Simulation summary

DFT (PBEsol) run on C (space group #227), substitutional cobalt atom, charge +1 (remark: from a small supercell, whose images affect the defect strongly) finished: shortest Co–C distance around Co (×4) = 1.73 Å, force constant k of the Co–C stretch (4 nearest C atoms) = 25.3 eV/Å²